First-principles data

With PBE0-D3(BJ)/SMD//B3LYP-D4, we obtain for the Si–Si bond-breaking reaction in H2O solution between HF and an edge Si(OH)2-Si unit of the H-saturated Si10 cage representing a silicon (100) facet (with 3 extra explicit water molecules and 1 M etchant, via an associative route) (remark: this method missed its lab check; the vibrations don't confirm a saddle) a ΔG(TS2, Si–Si cleavage) vs. separated reactants at 25 °C of 61.3 kJ mol⁻¹.
Calculations on a Zn atom (bonded to 5 O; 4.00 Å from the defect) at an O vacancy (charge 0; the missing O was bonded to 3 In and 1 Ga; nearest metals Ga at 1.4 Å, In at 1.8 Å, In at 2.3 Å, In at 2.9 Å and Ga at 3.7 Å) in amorphous In-Ga-Zn oxide (In:Ga:Zn = 3:2:1) with LAK on r2SCAN geometries (remark: such values missed their lab check; a learned potential made the glass; the structure isn't a minimum in HSE06) yield a nuclear quadrupole coupling constant C_Q of ⁶⁷Zn of -23.5 MHz.
With PBEsol, we obtain for polar orthorhombic (Pca21) ZrO2 with La on 6.25% of the cation sites and compensating vacancies on 1.56% of the O sites ((001) film at +2% biaxial strain, one quasi-random Zr30La2O63 cell, single domain, axis 1 the long one and 3 along the polarization as counted from fluorite) (remark: not checked against measurements) a second-order elastic constant C44 of 72 GPa, a second-order elastic constant C55 of 52 GPa and a second-order elastic constant C66 of 81 GPa.
Calculations on aluminum (space group Fm-3m) (pulled along [100] under a steady isostatic pressure of 4 GPa, otherwise free to deform, stress and strain zeroed after pressurization) with r2SCAN yield a minimum phonon frequency over q-points commensurate with a small supercell at a tensile strain of 17.5% (excluding acoustic modes at Γ, imaginary given as negative) of -0.43 THz.
Calculations on the band of the wag of GeH2 bonded to two Si (mixed with the twist of GeH2 bonded to two Si; one mode per cell) at the reacting site before the step H* + H* → H2(g) (with both atoms from the first of two neighbouring top atoms that aren't dimerised (SiH-H and GeH-H); each site atom also has an outer H) on H-terminated Si(001)-(2×1) (lateral cell size 2.4 nm²) with r2SCAN+rVV10 yield a vibrational frequency in the harmonic approximation of 588 cm-1 and a harmonic band position after H → D exchange of 422 cm-1.
With PBEsol, we obtain for one adsorbed cobalt atom at a step with a triangular microfacet (B type) on the (111) surface of platinum a d(Pt)_min at the bottom of the step of 2.41 angstrom, an AIM atomic charge at the step's foot of 0.54 e and an absolute Hirshfeld spin moment at the foot of the step of 2.18 Bohr magnetons.
Calculations on the surface reaction HBr(ads) → Br(ads) + H(ads) on Mo(111) with optB88-vdW//rev-vdW-DF2 (remark: the same calculation in rev-vdW-DF2 missed its lab check; the saddle is mainly another motion than the bond's breaking) yield an intrinsic activation energy of the surface step, from the adsorbed reactant of 0.05 eV and a transition-state level on the energy profile, with the gas-phase reactant as zero of -0.43 eV.
With HISS, we obtain for the point defect Ba_Hf in m-hafnia (total magnetization (μB): 1 for q = +1, 0 for q = 0) (remark: such values missed their lab check) an emission linewidth at 0 K for electron capture by the +1 charge state of 0.59 eV.
With B2GP-PLYP-D3(BJ)//ωB97X-D3(BJ), we obtain for the gas-phase dissociative ionization e⁻ + Ti(SiMe3)Cl3 → TiCl3⁺ + SiMe3 + 2 e⁻ (remark: not checked against measurements) a minimum energy thermochemically required for the reaction at 0 K of 10.85 eV.
With rev-vdW-DF2, we obtain for an ordered monolayer of the thiol C10H5F17S (R-SH → RS* + ½ H2, R = 1H,1H,2H,2H-perfluorodecyl) on clean copper (100) surface (2.25 molecules per square nanometre, with 1 in the computational cell) (remark: this kind of calculation missed its lab check; without the metal adatoms that real thiolates bind) a SAM thickness (uncoated surface's top atom to molecules' top atom, H atoms excluded) of 10.5 angstrom.
With PBEsol on r2SCAN geometries, we obtain for an added Al atom in a-Ni50Ta50 (initial guess: largest voids, structure relaxed, mean across sites) (remark: not checked against measurements; a learned potential made the glass) a heat of solution relative to bulk Al of 0.00 eV and a formation energy of the saddle-point configuration of the lowest-barrier hop, with μ_Al = E(bulk Al) of 1.13 eV.
Calculations on the reaction [C3H7O]* + MoO2Cl2 → Cl* + [C3H7O]MoO2Cl at a full inhibitor layer of isopropanol (bound by iPrOH + OH* → C3H7O* + H2O; 3.6 per nm²), less one molecule per cell, on a-Al2O3 with a surface OH coverage of 7.2 per nm² (lateral cell area: 1.11 nm²) with rev-vdW-DF2//r2SCAN+rVV10 (remark: not checked against measurements; one patch of a glass that a learned potential made; the slab has a lower form) yield a reaction energy with the products still adsorbed, referenced to the separated reactants of -0.74 eV and a ΔE_rxn (separated reactants → separated products) of -0.14 eV.